Relaxed structures from a DFT study of interstitial Li at the coherent twin boundary on (111) in BP (F-43m); a rotation twin

They can include metastable forms, forms that only their symmetry keeps from distorting, and reference structures, such as a clean host or a free molecule. Many lattices were held, and may come from another functional. Learned potentials proposed many of the starting structures, and made any amorphous part.

A periodic cell with the fault and a point defect at one site (168 B, 1 Li and 168 P atoms, charge +1), relaxed in r2SCAN:
337
Lattice="9.6139 -5.5506 0 0 11.1011 0 0 0 36.678" pbc="T T T"
P 4.806 -2.775 1.93
P 8.011 -2.775 1.93
P 0 0 1.93
P 3.205 0 1.93
P 6.409 0 1.931
P 1.602 2.776 1.93
P 4.807 2.776 1.93
P 8.011 2.775 1.93
P 0 5.55 1.93
P 3.204 5.551 1.931
P 6.408 5.551 1.93
P 1.602 8.325 1.93
B 6.408 -3.699 2.582
B 1.603 -0.925 2.582
B 4.807 -0.925 2.585
B 8.011 -0.925 2.585
B 0 1.851 2.583
B 3.206 1.851 2.582
B 6.409 1.85 2.585
B 1.602 4.626 2.585
B 4.807 4.626 2.585
B 8.011 4.625 2.583
B 0 7.399 2.582
B 3.204 7.401 2.585
P 6.405 -3.699 4.542
P 1.603 -0.926 4.542
P 4.807 -0.925 4.546
P 8.011 -0.925 4.546
P 6.409 1.85 4.546
P 0 1.852 4.542
P 3.207 1.852 4.542
P 1.602 4.625 4.546
P 4.806 4.626 4.546
P 8.01 4.625 4.542
P 0 7.397 4.542
P 3.204 7.4 4.546
B 8.008 -4.624 5.19
B 3.205 -1.851 5.2
B 6.408 -1.85 5.2
B 1.605 0.927 5.19
B 4.807 0.925 5.2
B 8.011 0.924 5.2
B 0 3.701 5.2
B 3.205 3.7 5.2
B 6.408 3.7 5.2
B 1.602 6.475 5.2
B 4.806 6.476 5.2
B 0 9.247 5.19
P 8 -4.619 7.145
P 1.613 0.931 7.145
P -0.001 9.238 7.145
P 3.205 -1.851 7.16
P 6.407 -1.85 7.161
P 4.808 0.926 7.161
P 8.011 0.923 7.161
P -0.001 3.702 7.16
P 3.206 3.701 7.161
P 6.407 3.699 7.16
P 1.602 6.474 7.161
P 4.805 6.476 7.161
B -0.001 0 7.748
B 4.806 -2.775 7.82
B 8.011 -2.774 7.816
B 3.206 -0.001 7.816
B 6.409 0 7.82
B 1.602 2.777 7.816
B 4.807 2.775 7.82
B 8.01 2.774 7.816
B 6.407 5.55 7.816
B 0 5.55 7.82
B 3.204 5.55 7.82
B 1.603 8.325 7.816
P -0.001 11.1 9.69
P 4.805 -2.775 9.806
P 8.008 -2.768 9.803
P 3.213 -0.002 9.803
P 6.408 -0.001 9.806
P 1.605 2.783 9.803
P 4.808 2.776 9.806
P 8.005 2.768 9.803
P -0.001 5.548 9.806
P 3.204 5.55 9.806
P 6.4 5.549 9.803
P 1.607 8.319 9.803
B 3.203 -1.85 10.47
B 6.404 -1.849 10.471
B 1.618 0.934 10.457
B 4.81 0.928 10.471
B 8.012 0.92 10.471
B -0.001 3.699 10.47
B 3.208 3.701 10.471
B 6.409 3.7 10.47
B 1.601 6.47 10.471
B 4.802 6.478 10.471
B 7.994 6.485 10.457
B -0.001 9.231 10.457
Li -0.001 -0.001 11.765
P 3.209 -1.854 12.43
P 6.398 -1.836 12.432
P 4.824 0.926 12.432
P 8.004 0.908 12.432
P -0.001 3.705 12.43
P 3.214 3.714 12.432
P 6.403 3.697 12.43
P 1.609 6.459 12.432
P 4.789 6.477 12.432
P 7.92 -4.574 12.469
P 1.692 0.977 12.469
P -0.001 9.146 12.469
B 6.351 -3.668 13.114
B 4.802 -0.918 13.094
B 8.006 -0.933 13.094
B 6.417 1.849 13.094
B -0.001 1.866 13.102
B 3.261 1.883 13.114
B 1.606 4.618 13.094
B 4.81 4.632 13.094
B 7.997 4.617 13.102
B -0.001 7.334 13.114
B 3.195 7.4 13.094
B 1.616 10.167 13.102
P 6.398 -3.695 15.072
P 1.603 -0.927 15.063
P 4.806 -0.924 15.057
P 8.01 -0.927 15.057
P 6.411 1.849 15.057
P 0 1.851 15.063
P 3.214 1.856 15.072
P 1.603 4.624 15.057
P 4.807 4.627 15.057
P 8.01 4.624 15.063
P 0 7.388 15.072
P 3.202 7.399 15.057
B 4.799 -2.772 15.717
B 8.008 -2.774 15.712
B -0.001 -0.001 15.71
B 3.207 0.001 15.712
B 6.409 -0.001 15.71
B 1.604 2.776 15.712
B 4.814 2.779 15.716
B 8.011 2.771 15.712
B -0.001 5.541 15.717
B 3.204 5.55 15.711
B 6.406 5.551 15.712
B 1.602 8.322 15.712
P 4.804 -2.774 17.677
P 8.011 -2.776 17.675
P 0 0 17.674
P 3.205 0 17.675
P 6.409 0 17.673
P 1.603 2.775 17.675
P 4.81 2.776 17.677
P 8.012 2.774 17.675
P 0 5.547 17.677
P 3.205 5.55 17.673
P 6.409 5.551 17.675
P 1.602 8.325 17.675
B 8.011 -4.626 18.325
B 6.408 -1.85 18.326
B 3.203 -1.85 18.327
B 1.602 0.925 18.325
B 4.808 0.925 18.326
B 8.011 0.924 18.326
B 0 3.698 18.327
B 3.205 3.7 18.326
B 6.411 3.701 18.327
B 1.602 6.474 18.326
B 4.806 6.476 18.326
B 0 9.25 18.325
P 8.012 -4.626 20.288
P 3.204 -1.85 20.289
P 6.409 -1.85 20.288
P 1.602 0.925 20.288
P 4.807 0.925 20.288
P 8.012 0.925 20.288
P 0 3.699 20.289
P 3.205 3.7 20.288
P 6.41 3.7 20.289
P 1.603 6.475 20.288
P 4.807 6.475 20.288
P 0 9.251 20.288
B 6.409 -3.701 20.939
B 1.602 -0.925 20.94
B 4.807 -0.925 20.939
B 8.012 -0.926 20.939
B 0 1.849 20.94
B 3.205 1.85 20.939
B 6.41 1.85 20.939
B 1.603 4.625 20.939
B 4.807 4.625 20.939
B 8.012 4.625 20.94
B 0 7.4 20.939
B 3.205 7.4 20.939
P 6.41 -3.7 22.901
P 1.603 -0.925 22.902
P 4.807 -0.925 22.901
P 8.012 -0.925 22.901
P 0.001 1.85 22.902
P 3.205 1.85 22.901
P 6.41 1.85 22.901
P 1.603 4.625 22.901
P 4.808 4.625 22.901
P 8.012 4.626 22.902
P 0.001 7.401 22.901
P 3.205 7.401 22.901
B 4.808 -2.775 23.553
B 8.012 -2.775 23.553
B 0 0 23.553
B 3.205 0 23.553
B 6.41 0 23.553
B 1.603 2.775 23.553
B 4.807 2.775 23.553
B 8.012 2.775 23.553
B 0.001 5.551 23.553
B 3.205 5.551 23.553
B 6.41 5.551 23.553
B 1.603 8.326 23.553
P 4.808 -2.775 25.513
P 8.013 -2.775 25.513
P 0.001 0 25.513
P 3.206 0.001 25.513
P 6.41 0 25.513
P 1.603 2.776 25.513
P 4.808 2.776 25.513
P 8.013 2.776 25.513
P 0.001 5.551 25.513
P 3.206 5.551 25.513
P 6.41 5.551 25.513
P 1.603 8.326 25.513
B 8.013 -4.625 26.167
B 3.206 -1.85 26.166
B 6.41 -1.85 26.167
B 1.603 0.925 26.167
B 4.808 0.926 26.166
B 8.013 0.925 26.166
B 0.001 3.701 26.166
B 3.206 3.701 26.167
B 6.41 3.701 26.166
B 1.603 6.476 26.167
B 4.808 6.476 26.166
B 0.001 9.251 26.167
P 8.013 -4.625 28.151
P 3.206 -1.85 28.151
P 6.41 -1.85 28.151
P 1.603 0.926 28.151
P 4.808 0.926 28.151
P 8.013 0.926 28.151
P 0.001 3.701 28.151
P 3.206 3.701 28.151
P 6.41 3.701 28.151
P 1.603 6.476 28.151
P 4.808 6.476 28.151
P 0.001 9.252 28.151
B 4.808 -2.775 28.809
B 8.013 -2.775 28.808
B 0.001 0.001 28.809
B 3.206 0.001 28.808
B 6.41 0.001 28.808
B 1.603 2.776 28.808
B 4.808 2.776 28.809
B 8.013 2.776 28.808
B 0.001 5.551 28.809
B 3.206 5.551 28.809
B 6.41 5.551 28.808
B 1.603 8.327 28.808
P 4.808 -2.775 30.767
P 8.012 -2.775 30.767
P 0.001 0.001 30.767
P 3.206 0.001 30.767
P 6.41 0.001 30.767
P 1.603 2.776 30.767
P 4.808 2.776 30.767
P 8.013 2.776 30.767
P 0.001 5.551 30.767
P 3.206 5.551 30.767
P 6.41 5.551 30.767
P 1.603 8.326 30.767
B 6.41 -3.7 31.419
B 1.603 -0.924 31.419
B 4.808 -0.924 31.419
B 8.013 -0.924 31.419
B 0.001 1.851 31.419
B 3.206 1.851 31.419
B 6.41 1.851 31.419
B 1.603 4.626 31.419
B 4.808 4.626 31.419
B 8.013 4.626 31.419
B 0.001 7.402 31.419
B 3.206 7.402 31.419
P 6.41 -3.7 33.38
P 1.603 -0.924 33.38
P 4.808 -0.924 33.38
P 8.012 -0.924 33.38
P 0.001 1.851 33.38
P 3.205 1.851 33.38
P 6.41 1.851 33.38
P 1.603 4.626 33.38
P 4.808 4.626 33.38
P 8.012 4.626 33.38
P 0.001 7.401 33.38
P 3.205 7.401 33.38
B 8.012 -4.625 34.033
B 3.205 -1.849 34.033
B 6.41 -1.849 34.033
B 1.603 0.926 34.033
B 4.808 0.926 34.033
B 8.012 0.926 34.033
B 0.001 3.701 34.033
B 3.205 3.701 34.033
B 6.41 3.701 34.033
B 1.603 6.476 34.033
B 4.808 6.476 34.033
B 0.001 9.252 34.033
P 8.012 -4.625 35.994
P 3.205 -1.85 35.994
P 6.409 -1.85 35.994
P 1.602 0.926 35.994
P 4.807 0.926 35.994
P 8.012 0.925 35.994
P 0 3.701 35.994
P 3.205 3.701 35.994
P 6.41 3.701 35.994
P 1.602 6.476 35.994
P 4.807 6.476 35.994
P 0 9.251 35.994
B 4.807 -2.774 36.647
B 8.012 -2.775 36.647
B 0 0.001 36.647
B 3.205 0.001 36.647
B 6.409 0.001 36.648
B 1.603 2.776 36.647
B 4.808 2.776 36.647
B 8.012 2.776 36.647
B 0 5.551 36.647
B 3.205 5.551 36.648
B 6.409 5.551 36.647
B 1.603 8.326 36.647

A periodic cell with the fault and a point defect at one site (168 B, 1 Li and 168 P atoms, charge +1), relaxed in r2SCAN:
337
Lattice="9.6139 -5.5506 0 0 11.1011 0 0 0 36.678" pbc="T T T"
P 0 0 1.818
P 4.808 -2.775 1.933
P 8.005 -2.769 1.931
P 3.213 0.003 1.93
P 6.409 0 1.934
P 1.609 2.782 1.931
P 4.806 2.775 1.933
P 8.009 2.767 1.93
P 0 5.552 1.933
P 3.205 5.551 1.934
P 6.401 5.553 1.93
P 1.604 8.318 1.93
B 6.41 -3.7 2.593
B 1.618 -0.934 2.579
B 4.81 -0.927 2.593
B 8.012 -0.92 2.593
B 6.405 1.849 2.593
B 0 1.869 2.579
B 3.204 1.85 2.593
B 1.602 4.63 2.593
B 4.804 4.623 2.593
B 7.995 4.617 2.579
B 0 7.402 2.593
B 3.209 7.4 2.593
Li 0 0.001 3.887
P 6.404 -3.697 4.556
P 1.692 -0.977 4.595
P 4.824 -0.926 4.557
P 8.004 -0.909 4.557
P 6.399 1.837 4.557
P 3.209 1.853 4.556
P 0 1.955 4.595
P 1.609 4.642 4.557
P 4.789 4.624 4.557
P 7.921 4.574 4.595
P 0 7.395 4.556
P 3.215 7.387 4.557
B 7.997 -4.617 5.228
B 3.262 -1.883 5.24
B 6.417 -1.849 5.22
B 1.616 0.934 5.228
B 4.803 0.918 5.22
B 8.007 0.933 5.22
B 3.196 3.701 5.22
B 6.352 3.668 5.24
B -0.001 3.767 5.24
B 1.607 6.483 5.22
B 4.81 6.468 5.22
B 0 9.235 5.228
P 8.01 -4.624 7.188
P 3.214 -1.856 7.196
P 6.41 -1.849 7.182
P 1.603 0.926 7.188
P 4.806 0.923 7.182
P 8.009 0.926 7.182
P -0.001 3.713 7.196
P 3.202 3.701 7.182
P 6.398 3.695 7.196
P 1.603 6.477 7.182
P 4.807 6.474 7.182
P -0.001 9.249 7.188
B 4.814 -2.779 7.843
B 8.011 -2.772 7.838
B -0.001 0 7.835
B 3.207 -0.002 7.838
B 6.409 0 7.837
B 1.602 2.779 7.838
B 4.799 2.771 7.843
B 8.008 2.774 7.838
B 6.406 5.549 7.838
B -0.001 5.56 7.843
B 3.204 5.551 7.837
B 1.605 8.324 7.838
P 4.809 -2.777 9.826
P 8.011 -2.774 9.824
P -0.001 0 9.822
P 3.205 -0.001 9.824
P 6.409 0 9.823
P 1.602 2.776 9.824
P 4.804 2.774 9.826
P 8.01 2.775 9.824
P 6.408 5.55 9.824
P -0.001 5.553 9.826
P 3.204 5.55 9.822
P 1.603 8.325 9.824
B 8.011 -4.626 10.478
B 3.205 -1.851 10.479
B 6.409 -1.85 10.48
B 1.602 0.925 10.478
B 4.806 0.924 10.48
B 8.01 0.925 10.48
B -0.001 3.701 10.48
B 3.203 3.701 10.48
B 6.408 3.7 10.479
B 1.602 6.476 10.48
B 4.806 6.475 10.48
B -0.001 9.251 10.478
P 8.011 -4.626 12.439
P 3.204 -1.851 12.439
P 6.409 -1.85 12.44
P 1.602 0.925 12.438
P 4.806 0.924 12.44
P 8.011 0.925 12.44
P -0.001 3.701 12.439
P 3.204 3.7 12.44
P 6.408 3.7 12.439
P 1.602 6.476 12.44
P 4.806 6.475 12.44
P -0.001 9.251 12.438
B 6.409 -3.701 13.09
B 1.602 -0.925 13.089
B 4.806 -0.926 13.09
B 8.011 -0.925 13.09
B -0.001 1.85 13.09
B 3.204 1.85 13.09
B 6.408 1.85 13.09
B 1.602 4.625 13.09
B 4.806 4.625 13.09
B 8.011 4.625 13.089
B -0.001 7.401 13.09
B 3.204 7.4 13.09
P 6.409 -3.701 15.052
P 1.602 -0.925 15.052
P 4.807 -0.926 15.052
P 8.011 -0.925 15.052
P 0 1.85 15.052
P 3.204 1.85 15.052
P 6.409 1.85 15.052
P 1.602 4.625 15.052
P 4.806 4.625 15.052
P 8.011 4.625 15.052
P 0 7.4 15.052
P 3.204 7.4 15.052
B 4.806 -2.776 15.704
B 8.011 -2.776 15.703
B -0.001 -0.001 15.704
B 3.204 -0.001 15.703
B 6.409 0 15.704
B 1.602 2.775 15.703
B 4.806 2.775 15.704
B 8.011 2.775 15.703
B -0.001 5.55 15.704
B 3.204 5.55 15.704
B 6.409 5.55 15.703
B 1.602 8.325 15.703
P 4.807 -2.776 17.665
P 8.011 -2.776 17.665
P 0 0 17.666
P 3.204 -0.001 17.665
P 6.409 0 17.666
P 1.602 2.775 17.665
P 4.807 2.775 17.665
P 8.011 2.775 17.665
P 0 5.55 17.665
P 3.204 5.55 17.666
P 6.409 5.55 17.665
P 1.602 8.325 17.665
B 8.011 -4.626 18.317
B 3.204 -1.851 18.317
B 6.409 -1.851 18.317
B 1.602 0.925 18.317
B 4.806 0.925 18.317
B 8.011 0.925 18.317
B 0 3.7 18.317
B 3.204 3.7 18.317
B 6.409 3.7 18.317
B 1.602 6.475 18.317
B 4.807 6.475 18.317
B 0 9.25 18.317
P 8.012 -4.626 20.279
P 3.205 -1.85 20.279
P 6.409 -1.851 20.279
P 1.602 0.925 20.279
P 4.807 0.925 20.279
P 8.012 0.925 20.279
P 0 3.7 20.279
P 3.205 3.7 20.279
P 6.409 3.7 20.279
P 1.602 6.475 20.279
P 4.807 6.476 20.279
P 0 9.251 20.279
B 6.409 -3.701 20.931
B 1.602 -0.925 20.931
B 4.807 -0.925 20.931
B 8.012 -0.925 20.931
B 0 1.85 20.931
B 3.205 1.85 20.931
B 6.409 1.85 20.931
B 1.602 4.625 20.931
B 4.807 4.625 20.931
B 8.012 4.625 20.931
B 0 7.4 20.931
B 3.205 7.4 20.931
P 6.41 -3.7 22.893
P 1.603 -0.925 22.893
P 4.807 -0.925 22.892
P 8.012 -0.925 22.893
P 0.001 1.85 22.892
P 3.205 1.85 22.893
P 6.41 1.85 22.893
P 1.603 4.626 22.893
P 4.807 4.625 22.893
P 8.012 4.625 22.893
P 0.001 7.401 22.893
P 3.205 7.401 22.893
B 4.807 -2.775 23.545
B 8.012 -2.775 23.545
B 0 0 23.545
B 3.205 0 23.545
B 6.41 0 23.545
B 1.603 2.775 23.545
B 4.807 2.775 23.545
B 8.012 2.775 23.545
B 0 5.55 23.545
B 3.205 5.551 23.545
B 6.41 5.55 23.545
B 1.603 8.326 23.545
P 4.808 -2.775 25.505
P 8.012 -2.775 25.505
P 0.001 0 25.505
P 3.205 0 25.505
P 6.41 0 25.505
P 1.603 2.776 25.505
P 4.808 2.775 25.505
P 8.012 2.775 25.505
P 0.001 5.551 25.505
P 3.205 5.551 25.505
P 6.41 5.551 25.505
P 1.603 8.326 25.505
B 8.012 -4.625 26.159
B 3.205 -1.85 26.159
B 6.41 -1.85 26.159
B 1.603 0.925 26.159
B 4.808 0.925 26.159
B 8.012 0.925 26.159
B 0.001 3.701 26.159
B 3.205 3.701 26.159
B 6.41 3.701 26.159
B 1.603 6.476 26.159
B 4.808 6.476 26.159
B 0.001 9.251 26.159
P 8.012 -4.625 28.143
P 3.205 -1.85 28.143
P 6.41 -1.85 28.143
P 1.603 0.925 28.144
P 4.808 0.926 28.144
P 8.012 0.925 28.143
P 0.001 3.701 28.143
P 3.206 3.701 28.144
P 6.41 3.701 28.143
P 1.603 6.476 28.144
P 4.807 6.476 28.143
P 0.001 9.251 28.144
B 4.807 -2.775 28.802
B 8.012 -2.775 28.802
B 0.001 0 28.802
B 3.206 0 28.802
B 6.41 0 28.802
B 1.603 2.776 28.802
B 4.808 2.776 28.802
B 8.012 2.776 28.802
B 0.001 5.55 28.802
B 3.206 5.551 28.802
B 6.41 5.551 28.802
B 1.603 8.326 28.802
P 4.807 -2.774 30.759
P 8.012 -2.774 30.759
P 0.001 0 30.76
P 3.206 0.001 30.759
P 6.41 0 30.76
P 1.603 2.776 30.759
P 4.808 2.776 30.759
P 8.012 2.775 30.759
P 0.001 5.55 30.759
P 3.205 5.551 30.76
P 6.409 5.551 30.759
P 1.603 8.326 30.759
B 6.409 -3.699 31.411
B 1.604 -0.925 31.412
B 4.808 -0.924 31.414
B 8.012 -0.925 31.414
B 0.001 1.851 31.412
B 3.207 1.851 31.411
B 6.41 1.851 31.414
B 1.603 4.626 31.414
B 4.808 4.626 31.414
B 8.012 4.626 31.412
B 0.001 7.4 31.411
B 3.205 7.401 31.414
P 6.406 -3.698 33.371
P 1.604 -0.925 33.372
P 4.807 -0.924 33.375
P 8.012 -0.925 33.375
P 0 1.853 33.372
P 3.208 1.853 33.371
P 6.41 1.85 33.375
P 1.603 4.626 33.375
P 4.807 4.626 33.375
P 8.01 4.625 33.372
P 0 7.398 33.371
P 3.205 7.401 33.375
B 8.009 -4.623 34.019
B 3.206 -1.85 34.029
B 6.409 -1.849 34.029
B 1.606 0.928 34.019
B 4.808 0.926 34.029
B 8.012 0.925 34.029
B 0.001 3.702 34.029
B 3.206 3.701 34.029
B 6.409 3.701 34.029
B 1.603 6.476 34.029
B 4.807 6.476 34.029
B 0 9.247 34.019
P 8 -4.618 35.975
P 3.206 -1.851 35.991
P 6.408 -1.849 35.991
P 1.614 0.932 35.975
P 4.809 0.926 35.991
P 8.012 0.924 35.991
P 0 3.703 35.991
P 3.206 3.702 35.991
P 6.408 3.7 35.991
P 1.603 6.475 35.991
P 4.806 6.477 35.991
P 0 9.238 35.975
B 4.808 -2.775 36.649
B 8.012 -2.773 36.645
B 0 0.001 36.575
B 3.207 0 36.645
B 6.41 0.001 36.649
B 1.602 2.778 36.645
B 4.806 2.775 36.649
B 8.01 2.775 36.645
B 0 5.552 36.649
B 3.205 5.551 36.649
B 6.408 5.55 36.645
B 1.604 8.325 36.645

A periodic cell with the fault and a point defect at one site (168 B, 1 Li and 168 P atoms, charge +1), relaxed in r2SCAN:
337
Lattice="9.6139 -5.5506 0 0 11.1011 0 0 0 36.678" pbc="T T T"
P 4.807 -2.775 1.942
P 8.011 -2.775 1.942
P 0 0 1.942
P 3.205 0 1.942
P 6.409 0 1.942
P 1.602 2.775 1.942
P 4.807 2.776 1.942
P 8.012 2.776 1.942
P 0 5.551 1.942
P 3.205 5.551 1.942
P 6.409 5.551 1.942
P 1.602 8.326 1.942
B 6.409 -3.7 2.594
B 1.603 -0.925 2.594
B 4.807 -0.925 2.594
B 8.012 -0.925 2.594
B 0 1.851 2.594
B 3.205 1.851 2.594
B 6.409 1.851 2.594
B 1.602 4.626 2.594
B 4.807 4.626 2.594
B 8.012 4.626 2.594
B 0 7.401 2.594
B 3.205 7.401 2.594
P 6.409 -3.7 4.556
P 1.603 -0.925 4.556
P 4.807 -0.925 4.556
P 8.012 -0.925 4.556
P 0 1.851 4.556
P 3.205 1.851 4.556
P 6.409 1.851 4.556
P 1.602 4.626 4.556
P 4.807 4.626 4.556
P 8.012 4.626 4.556
P 0 7.401 4.556
P 3.205 7.401 4.556
B 8.012 -4.625 5.208
B 3.205 -1.85 5.208
B 6.41 -1.85 5.208
B 1.603 0.926 5.208
B 4.807 0.926 5.208
B 8.012 0.926 5.208
B 0 3.701 5.208
B 3.205 3.701 5.208
B 6.41 3.701 5.208
B 1.603 6.476 5.208
B 4.807 6.476 5.208
B 0.001 9.251 5.208
P 8.012 -4.625 7.168
P 3.205 -1.85 7.168
P 6.41 -1.85 7.168
P 1.603 0.925 7.168
P 4.807 0.926 7.168
P 8.012 0.926 7.168
P 0.001 3.701 7.168
P 3.205 3.701 7.168
P 6.41 3.701 7.168
P 1.603 6.476 7.168
P 4.807 6.476 7.168
P 0.001 9.252 7.168
B 4.808 -2.775 7.822
B 8.012 -2.775 7.822
B 0.001 0.001 7.822
B 3.205 0 7.822
B 6.41 0 7.822
B 1.603 2.776 7.822
B 4.808 2.776 7.822
B 8.012 2.776 7.822
B 0.001 5.551 7.822
B 3.205 5.551 7.822
B 6.41 5.551 7.822
B 1.603 8.326 7.822
P 4.808 -2.775 9.806
P 8.012 -2.775 9.806
P 0.001 0 9.806
P 3.205 0 9.806
P 6.41 0 9.806
P 1.603 2.776 9.806
P 4.808 2.776 9.806
P 8.012 2.776 9.806
P 0.001 5.551 9.806
P 3.205 5.551 9.806
P 6.41 5.551 9.806
P 1.603 8.326 9.806
B 8.012 -4.625 10.464
B 3.205 -1.85 10.464
B 6.41 -1.85 10.464
B 1.603 0.925 10.464
B 4.808 0.925 10.464
B 8.012 0.926 10.464
B 0.001 3.701 10.464
B 3.205 3.701 10.464
B 6.41 3.701 10.464
B 1.603 6.476 10.464
B 4.807 6.476 10.464
B 0.001 9.251 10.464
P 8.012 -4.625 12.422
P 3.205 -1.85 12.422
P 6.41 -1.85 12.422
P 1.603 0.925 12.422
P 4.808 0.925 12.422
P 8.013 0.925 12.422
P 0.001 3.701 12.422
P 3.205 3.701 12.422
P 6.41 3.701 12.422
P 1.603 6.476 12.422
P 4.808 6.476 12.422
P 0.001 9.251 12.422
B 6.41 -3.7 13.076
B 1.603 -0.925 13.075
B 4.808 -0.925 13.075
B 8.013 -0.925 13.075
B 0 1.851 13.075
B 3.205 1.85 13.075
B 6.41 1.85 13.075
B 1.603 4.626 13.075
B 4.808 4.626 13.075
B 8.012 4.626 13.075
B 0.001 7.401 13.076
B 3.205 7.401 13.075
P 6.41 -3.7 15.037
P 1.603 -0.925 15.036
P 4.808 -0.925 15.036
P 8.013 -0.925 15.036
P 0 1.85 15.036
P 3.205 1.85 15.036
P 6.41 1.85 15.036
P 1.603 4.626 15.036
P 4.808 4.626 15.036
P 8.011 4.625 15.036
P 0.001 7.401 15.037
P 3.205 7.402 15.036
B 4.808 -2.775 15.69
B 8.012 -2.775 15.691
B -0.001 -0.001 15.688
B 3.205 -0.001 15.689
B 6.411 -0.001 15.688
B 1.602 2.776 15.689
B 4.808 2.776 15.689
B 8.012 2.775 15.691
B 0.001 5.551 15.691
B 3.205 5.552 15.688
B 6.41 5.551 15.691
B 1.603 8.326 15.691
P 3.205 -0.002 17.649
P 6.413 -0.002 17.648
P 1.601 2.776 17.649
P 4.809 2.776 17.649
P 9.611 5.549 17.648
P 3.205 5.554 17.648
P 4.808 -2.775 17.652
P 8.012 -2.776 17.652
P 8.012 2.775 17.652
P 0.001 5.551 17.652
P 6.409 5.551 17.652
P 1.602 8.326 17.652
B 8.011 -4.626 18.307
B 3.205 -1.851 18.307
B 6.41 -1.851 18.307
B 1.599 0.923 18.297
B 4.811 0.923 18.297
B 8.012 0.925 18.307
B 0 3.701 18.307
B 3.205 3.704 18.297
B 6.41 3.701 18.307
B 1.602 6.476 18.307
B 4.807 6.476 18.307
B 0 9.251 18.307
P 6.411 -1.851 20.269
P 9.613 -1.85 20.268
P 1.591 0.919 20.254
P 4.818 0.918 20.254
P 8.013 0.924 20.268
P 3.205 3.712 20.254
P 6.411 3.701 20.268
P 9.613 3.699 20.268
P 1.602 6.477 20.269
P 4.807 6.477 20.268
P 8.01 6.475 20.268
P 3.205 9.249 20.268
B 6.409 -3.701 20.926
B 9.612 -3.7 20.923
B 4.807 -0.928 20.923
B 8.011 -0.925 20.926
B 3.205 1.85 20.857
B 6.411 1.851 20.923
B 1.601 4.626 20.923
B 4.809 4.626 20.923
B 8.012 4.625 20.926
B 0 7.4 20.926
B 3.205 7.4 20.926
B 1.602 10.174 20.923
P 3.205 1.849 22.781
P 6.409 -3.701 22.889
P 9.605 -3.703 22.886
P 4.813 -0.932 22.886
P 8.01 -0.925 22.889
P 6.417 1.847 22.886
P 1.6 4.633 22.886
P 4.809 4.633 22.886
P 8.012 4.625 22.889
P 0 7.4 22.889
P 3.204 7.399 22.889
P 1.596 10.169 22.886
B 8.008 -2.773 23.549
B 0 -0.001 23.548
B 3.204 -0.02 23.537
B 6.409 -0.001 23.549
B 9.609 0.001 23.549
B 1.586 2.784 23.537
B 4.823 2.784 23.537
B 8.015 2.778 23.549
B 3.204 5.549 23.548
B 6.413 5.551 23.549
B 1.603 8.32 23.549
B 4.806 8.32 23.549
Li 3.204 1.849 24.862
P 7.994 -2.774 25.512
P 3.204 -0.108 25.549
P 6.414 -0.004 25.511
P 9.603 0.014 25.511
P 1.509 2.828 25.549
P 4.899 2.828 25.549
P 8.029 2.776 25.511
P 9.608 5.547 25.51
P 3.204 5.555 25.511
P 6.419 5.564 25.511
P 1.595 8.309 25.512
P 4.814 8.309 25.511
B 8.015 -4.618 26.176
B 6.4 -1.852 26.176
B 9.555 -1.817 26.196
B 1.587 0.916 26.184
B 4.821 0.915 26.184
B 8.007 0.932 26.176
B 3.204 3.716 26.184
B 6.467 3.733 26.196
B 1.597 6.467 26.176
B 4.811 6.467 26.176
B 0.008 9.249 26.176
B 3.204 9.182 26.196
P 8.012 -4.624 28.162
P 6.406 -1.852 28.162
P 9.602 -1.844 28.176
P 1.598 0.922 28.166
P 4.809 0.922 28.167
P 8.01 0.927 28.162
P 3.204 3.703 28.166
P 6.42 3.706 28.176
P 1.6 6.473 28.162
P 4.808 6.473 28.162
P 0.002 9.25 28.162
P 3.204 9.237 28.176
B 8.006 -2.776 28.824
B 3.204 -0.004 28.817
B 6.411 -0.002 28.82
B 9.611 0.004 28.824
B 1.599 2.776 28.817
B 4.809 2.776 28.817
B 8.016 2.774 28.824
B 9.611 5.549 28.82
B 3.204 5.552 28.82
B 6.411 5.555 28.824
B 1.598 8.321 28.824
B 4.809 8.321 28.824
P 8.009 -2.776 30.783
P 3.204 -0.002 30.779
P 6.409 -0.001 30.78
P 9.612 0.001 30.783
P 1.601 2.776 30.779
P 4.808 2.776 30.779
P 8.013 2.775 30.783
P 9.613 5.55 30.78
P 3.204 5.551 30.78
P 6.409 5.552 30.783
P 1.601 8.324 30.783
P 4.807 8.324 30.783
B 6.409 -3.701 31.435
B 9.613 -3.701 31.43
B 4.807 -0.926 31.43
B 8.011 -0.925 31.432
B 3.204 1.85 31.428
B 6.409 1.85 31.431
B 1.602 4.626 31.43
B 4.807 4.626 31.431
B 8.011 4.625 31.432
B -0.001 7.4 31.435
B 3.204 7.4 31.432
B 1.601 10.175 31.431
P 6.409 -3.701 33.396
P 1.602 -0.925 33.393
P 4.806 -0.925 33.393
P 8.011 -0.925 33.394
P 0 1.85 33.393
P 3.204 1.85 33.392
P 6.409 1.85 33.393
P 1.602 4.625 33.393
P 4.806 4.625 33.393
P 8.011 4.625 33.394
P -0.001 7.401 33.396
P 3.204 7.4 33.394
B 8.012 -4.626 34.045
B 3.204 -1.85 34.045
B 6.409 -1.85 34.045
B 1.602 0.925 34.044
B 4.806 0.925 34.044
B 8.011 0.925 34.045
B 0 3.7 34.045
B 3.204 3.7 34.044
B 6.409 3.7 34.044
B 1.602 6.475 34.045
B 4.806 6.475 34.045
B 0 9.251 34.045
P 8.012 -4.625 36.007
P 3.204 -1.85 36.007
P 6.409 -1.85 36.007
P 1.602 0.925 36.006
P 4.806 0.925 36.006
P 8.011 0.925 36.007
P 0 3.7 36.007
P 3.204 3.7 36.006
P 6.409 3.7 36.007
P 1.602 6.475 36.007
P 4.807 6.476 36.007
P 0 9.251 36.007
B 4.807 -2.775 36.658
B 8.011 -2.775 36.658
B 0 0 36.659
B 3.205 0 36.658
B 6.409 0 36.658
B 1.602 2.775 36.658
B 4.807 2.776 36.658
B 8.011 2.776 36.658
B 0 5.551 36.658
B 3.204 5.55 36.658
B 6.409 5.551 36.658
B 1.602 8.326 36.658
